Computed values

We ran r2SCAN meta-GGA on Be3Zn3SiGe5As12 (C2, #5) (remark: doubtful) and found that its electron effective mass m* is 0.20 m_e. We ran r2SCAN meta-GGA on Ba6Au3Cu9Zn2As10 (P1, #1) (middle pair) and found that its d_min(Zn–Zn) is 4.339 angstrom. When a neutral Ru vacancy in YRuIrSi2 (I-4m2) (25-atom cell) is calculated with r2SCAN meta-GGA, the average outward displacement of the defect's nearest neighbors is -0.115 angstrom and the maximum displacement of a host atom from its unrelaxed position is 0.127 angstrom. We ran GGA-PBEsol on a Mn-on-Zn substitution (MnZn) in stannite Cu2ZnGeSe4 (1 in 4) and found that its ΔE_sub is 0.8 eV.